r²SCAN gives SrPt₃O₆ in Cmmm a formation energy of -1.17 eV per atom. TDDFT on the F centre (PBE0, in an embedded cluster) predicts that KNa2Mg2F7 in I4/mmm has a mean energy of the F centre's absorption band by TDDFT of 3.79 eV, a photon energy of the lowest part of the F centre's band by TDDFT of 3.50 eV and a splitting of the F centre's band by TDDFT of 0.89 eV. r²SCAN+rVV10 predicts that MgCdHfS₄ in Imma has a volume of 21.9 Å³ per atom. r²SCAN predicts that Ce4NiSb4 in I-42m has a formation energy of -1.24 eV per atom. the study of adsorption in the RPA (on RPBE's orbitals and r²SCAN's structures) predicts that the (0001) surface plane of Nb₃In₂C₂ in P3̄m1 (sites: 2) has an adsorption energy of CO in the RPA of 0.23 eV and an energy of CO on one atom less that at its best other site, in the RPA of -0.04 eV. r²SCAN gives the (101̄4) surface plane of KV₄S₈ in R3m an adsorption energy of H by r2SCAN of -0.18 eV, an adsorption energy of OH by r2SCAN of 0.29 eV and an adsorption energy of H less that of OH by r2SCAN of -0.47 eV. PBEsol gives Pt₄Sb in I4/m a volume of 16.2 Å³ per atom. a learned potential, harmonic, on a structure that the potential relaxed and DFT didn't gives BaLuHO₂ in P3₂21 a lowest optical phonon at Γ (negative if imaginary) by a learned potential of 57 cm⁻¹, a highest phonon at Γ without the LO shift by a learned potential of 1309 cm⁻¹, a lowest phonon among the waves that double the cell (negative if imaginary) by a learned potential of 39 cm⁻¹, a most imaginary phonon (negative, or 0 if there is none) by a learned potential of 0 cm⁻¹, a top of the phonon spectrum by a learned potential of 1342 cm⁻¹ and a mean phonon frequency by a learned potential of 365 cm⁻¹.